DFT results

| crystal | space group | case | measured | method | result |
|---|---|---|---|---|---|
| orthorhombic LaMg2Ni | Cmcm, #63 | - | - | r2SCAN | ρ_calc 4.58 g/cc; E_hull (compound itself excluded from the hull) -14 meV/atom; E_coh 3.21 eV per atom; DOS(E_F) 0.61 per eV per atom |
| Cr3RuO6(OH)2 | C2/m | - | - | r2SCAN | ρ_calc 5.24 g/cc; E_hull (compound itself excluded from the hull) 18 meV/atom; E_coh 4.97 eV per atom; DOS(E_F) 0.10 per eV per atom |
| trigonal Mn2Sb2Sr3Te2 | P-3m1, #164 | - | - | r2SCAN | ρ_calc 4.93 g/cc; E_hull (compound itself excluded from the hull) 31 meV/atom; E_coh 3.64 eV per atom |
| orthorhombic Fe4Li4Ni3O11 | Imm2, #44 | - | - | r²SCAN+U | ρ_calc 5.14 g/cc; E_hull (compound itself excluded from the hull) 64 meV/atom |
| cubic La3MnO | Pm-3m, #221 | - | - | r2SCAN | ρ_calc 6.21 g/cc; E_hull (compound itself excluded from the hull) 39 meV/atom; E_coh 4.77 eV per atom; DOS(E_F) 0.75 per eV per atom |
| tetragonal BrFeO3Sr2 | P4/nmm, #129 | - | - | PBE | ρ_calc 4.66 g/cc; E_hull (compound itself excluded from the hull) -12 meV/atom; E_coh 4.90 eV per atom |
| monoclinic F4FeTl | P21/m, #11 | - | - | r²SCAN+U | ρ_calc 5.79 g/cc; E_hull (compound itself excluded from the hull) 6 meV/atom |
| KNa2BO3 | Pmmn | - | - | r2SCAN | ρ_calc 2.20 g/cc; E_hull (compound itself excluded from the hull) 58 meV/atom; E_coh 4.62 eV per atom |
| Tl2Pb2Se3 | R-3m | - | - | r²SCAN+rVV10 | ρ_calc 8.26 g/cc; E_hull (compound itself excluded from the hull) 7 meV/atom; E_coh 3.27 eV per atom |
| Sc3SbI6 | P-6 | - | - | rev-vdW-DF2 | ρ_calc 4.39 g/cc; E_hull (compound itself excluded from the hull) 61 meV/atom |
| tetragonal HLiRh | P4/mmm, #123 | - | - | r2SCAN | ρ_calc 6.29 g/cc; DOS(E_F) 0.548 per eV per atom |
| monoclinic O6Sr2WZn | C2/m, #12 | no spin | - | r²SCAN+U | ρ_calc 6.91 g/cc |
| tetragonal BaF2 | P4/nmm, #129 | - | BaF2 (Fm-3m): density 4.88 g/cm³ (single crystal), cohesive energy 5.31 eV per atom (heats of formation) | PBE | ρ_calc 5.16 g/cc; E_coh 5.22 eV per atom |
| orthorhombic CaS3Ta | Cmcm, #63 | - | - | r2SCAN | ρ_calc 4.99 g/cc; E_coh 5.23 eV per atom; DOS(E_F) 0.261 per eV per atom |
| monoclinic AsKPt | P21/c, #14 | - | - | r2SCAN | ρ_calc 6.58 g/cc; E_hull (compound itself excluded from the hull) 8 meV/atom; E_coh 3.78 eV per atom; DOS(E_F) 0.22 per eV per atom |
| hexagonal AsLi3 | P63/mmc, #194 | - | density 2.42 g/cm³ (hexagonal, calculated from crystal structure) | r2SCAN | ρ_calc 2.49 g/cc; E_hull (compound itself excluded from the hull) -115 meV/atom; E_coh 2.72 eV per atom |
| tetragonal Al2Hf3 | P42/mnm, #136 | - | density 9.941 g/cm³ (X-ray) | r2SCAN | ρ_calc 10.00 g/cc; E_hull (compound itself excluded from the hull) 37 meV/atom; E_coh 5.63 eV per atom; DOS(E_F) 0.91 per eV per atom |
| triclinic AgF12Sb2 | P-1, #2 | - | - | r²SCAN+rVV10 | ρ_calc 4.69 g/cc; E_hull (compound itself excluded from the hull) -19 meV/atom; E_coh 3.56 eV per atom |
| clogauite-12H (Bi4PbS3Te4) | - | - | - | optB86b-vdW | ρ_calc 7.43 g/cc; E_hull (compound itself excluded from the hull) -3 meV/atom |
| BaCa(CO3)2 | P21/m | - | density 3.71 g/cm³ (barytocalcite) | PBE | ρ_calc 3.56 g/cc; E_hull (compound itself excluded from the hull) 6 meV/atom; E_coh 6.10 eV per atom |
| monoclinic AsLaTeY | P21/m, #11 | - | - | PBE | ρ_calc 6.09 g/cc; E_hull (compound itself excluded from the hull) -5 meV/atom; E_coh 5.04 eV per atom; DOS(E_F) 0.45 per eV per atom |
| trigonal Cl6Na3V | P-31c, #163 | - | - | PBE | ρ_calc 2.17 g/cc; E_hull (compound itself excluded from the hull) 4 meV/atom; E_coh 3.34 eV per atom |
| Cs2Ba4Si2O8(O2) | I4/m | - | - | r2SCAN | ρ_calc 5.30 g/cc; E_hull (compound itself excluded from the hull) 109 meV/atom; E_coh 5.31 eV per atom |
| tetragonal BeLiO4P | I-4, #82 | - | - | r2SCAN | ρ_calc 2.70 g/cc; E_hull (compound itself excluded from the hull) 12 meV/atom; E_coh 5.56 eV per atom |
| CaMnAs2 | P21/m | - | - | r2SCAN | ρ_calc 4.78 g/cc; E_hull (compound itself excluded from the hull) 1 meV/atom; E_coh 3.67 eV per atom; DOS(E_F) 0.06 per eV per atom |
| trigonal CCl2Gd4N2 | P-3m1, #164 | - | - | r²SCAN+rVV10 | ρ_calc 7.18 g/cc; E_hull (compound itself excluded from the hull) 56 meV/atom; E_coh 5.88 eV per atom; DOS(E_F) 0.09 per eV per atom |
| tetragonal Ge3Mg2Mn2Sr2 | I4mm, #107 | - | - | r2SCAN | ρ_calc 4.37 g/cc; E_coh 3.27 eV per atom |
| monoclinic Fe3O6V | C2/m, #12 | - | - | r²SCAN+U | ρ_calc 4.76 g/cc |
| MnV3O5 | P-1 | - | - | r²SCAN+U | ρ_calc 4.91 g/cc; DOS(E_F) 0.202 per eV per atom |
| monoclinic Co2Fe2O11Sr5 | C2/m, #12 | - | - | r²SCAN+U | ρ_calc 5.24 g/cc; E_hull (compound itself excluded from the hull) 32 meV/atom |
| cubic Cs2F6LiTl | Fm-3m, #225 | - | - | r2SCAN | ρ_calc 5.83 g/cc; E_hull (compound itself excluded from the hull) 19 meV/atom; E_coh 3.71 eV per atom |
| KNaMn2O4 | P21/m | - | - | r²SCAN+rVV10 | ρ_calc 4.07 g/cc; E_coh 4.61 eV per atom |